tetragonal Sn3Pd4CaBa2 (space group P-4m2, no. 115) by r2SCAN meta-GGA => states at the Fermi level per eV per atom of its element (Ba 5d) 0.71, states at the Fermi level per eV per atom of its element (Ca 3d) 0.37, states at the Fermi level per eV per atom of its element (Pd 4d) 0.27, states at the Fermi level per eV per atom of its element (Sn 5s) 0.045, states at the Fermi level per eV per atom of its element (Sn 5p) 0.83